Q: What does r2SCAN+rVV10 give for a-As$_{29}$Se$_{33}$Si$_{38}$ (remark: a learned potential made the glass; this method failed its lab check; its conductivities tend to be low)?
A: The vibrational thermal conductivity at 100 K in the Allen–Feldman model is 0.147 W/(m K), the vibrational thermal conductivity at 150 K in the Allen–Feldman model is 0.162 W/(m K), the vibrational thermal conductivity at 200 K in the Allen–Feldman model is 0.171 W/(m K), the vibrational thermal conductivity at 250 K in the Allen–Feldman model is 0.175 W/(m K), the vibrational thermal conductivity at 400 K in the Allen–Feldman model is 0.181 W/(m K) and the vibrational thermal conductivity at 500 K in the Allen–Feldman model is 0.183 W/(m K).

Task: estimate the r2SCAN+rVV10 result for a-SiAlLaO$_x$N$_y$ (Si:Al:La = 51:34:15, O:N = 61:39) (remark: a learned potential made the glass; this method failed its lab check; its conductivities tend to be low).
Answer: vibrational thermal conductivity at 600 K in the Allen–Feldman model 1.18 W/(m K)

Q: What does r2SCAN+rVV10 give for a-Zn$_{0.45}$In$_{0.34}$Sn$_{0.21}$O$_{1.38}$ (remark: a learned potential made the glass; this method failed its lab check; its conductivities tend to be low)?
A: The vibrational thermal conductivity at 600 K in the Allen–Feldman model is 0.903 W/(m K).

Task: estimate the r2SCAN+rVV10 result for a-Si–N–H (83 at.% Si, 10 at.% N and 7 at.% H, 2.191 g/cc) (remark: a learned potential made the glass; this method failed its lab check; its conductivities tend to be low).
Answer: vibrational thermal conductivity at 600 K in the Allen–Feldman model 0.726 W/(m K)

Q: What does r2SCAN+rVV10 give for a-As$_{16}$Se$_{84}$ (remark: a learned potential made the glass; this method failed its lab check; its conductivities tend to be low)?
A: The vibrational thermal conductivity at 600 K in the Allen–Feldman model is 0.143 W/(m K).

Task: estimate the r2SCAN+rVV10 result for a-Ag$_{20}$Ge$_{12}$S$_{57}$Si$_{11}$ (remark: a learned potential made the glass; this method failed its lab check; its conductivities tend to be low).
Answer: vibrational thermal conductivity at 100 K in the Allen–Feldman model 0.182 W/(m K), vibrational thermal conductivity at 150 K in the Allen–Feldman model 0.204 W/(m K), vibrational thermal conductivity at 200 K in the Allen–Feldman model 0.215 W/(m K), vibrational thermal conductivity at 250 K in the Allen–Feldman model 0.221 W/(m K), vibrational thermal conductivity at 400 K in the Allen–Feldman model 0.229 W/(m K) and vibrational thermal conductivity at 500 K in the Allen–Feldman model 0.231 W/(m K)

Q: What does r2SCAN+rVV10 give for a-Y$_{0.93}$Hf$_{0.07}$O$_{1.535}$ (remark: a learned potential made the glass; this method failed its lab check; its conductivities tend to be low)?
A: The vibrational thermal conductivity at 600 K in the Allen–Feldman model is 1.04 W/(m K).

Q: What does r2SCAN+rVV10 give for a-Hf$_{0.92}$Si$_{0.08}$O$_2$ (remark: a learned potential made the glass; this method failed its lab check; its conductivities tend to be low)?
A: The vibrational thermal conductivity at 600 K in the Allen–Feldman model is 0.943 W/(m K).

Task: estimate the r2SCAN+rVV10 result for amorphous Ta39Ti33Zr28 oxide (remark: a learned potential made the glass; this method failed its lab check; its conductivities tend to be low).
Answer: vibrational thermal conductivity at 100 K in the Allen–Feldman model 0.414 W/(m K), vibrational thermal conductivity at 150 K in the Allen–Feldman model 0.587 W/(m K), vibrational thermal conductivity at 200 K in the Allen–Feldman model 0.716 W/(m K), vibrational thermal conductivity at 250 K in the Allen–Feldman model 0.811 W/(m K), vibrational thermal conductivity at 400 K in the Allen–Feldman model 0.970 W/(m K) and vibrational thermal conductivity at 500 K in the Allen–Feldman model 1.02 W/(m K)

Q: What does r2SCAN+rVV10 give for a-Te$_{0.5}$Si$_{0.3}$S$_{0.2}$ (remark: a learned potential made the glass; this method failed its lab check; its conductivities tend to be low)?
A: The vibrational thermal conductivity at 100 K in the Allen–Feldman model is 0.103 W/(m K), the vibrational thermal conductivity at 150 K in the Allen–Feldman model is 0.109 W/(m K), the vibrational thermal conductivity at 200 K in the Allen–Feldman model is 0.113 W/(m K), the vibrational thermal conductivity at 250 K in the Allen–Feldman model is 0.115 W/(m K), the vibrational thermal conductivity at 400 K in the Allen–Feldman model is 0.118 W/(m K) and the vibrational thermal conductivity at 500 K in the Allen–Feldman model is 0.119 W/(m K).

Q: What does r2SCAN+rVV10 give for a-SiCaO$_x$N$_y$ (Si:Ca = 89:11, O:N = 73:27) (remark: a learned potential made the glass; this method failed its lab check; its conductivities tend to be low)?
A: The vibrational thermal conductivity at 600 K in the Allen–Feldman model is 1.17 W/(m K).

Task: estimate the r2SCAN+rVV10 result for a-Ge$_{25}$Sb$_{20}$Si$_7$Te$_{48}$ (remark: a learned potential made the glass; this method failed its lab check; its conductivities tend to be low).
Answer: vibrational thermal conductivity at 600 K in the Allen–Feldman model 0.143 W/(m K)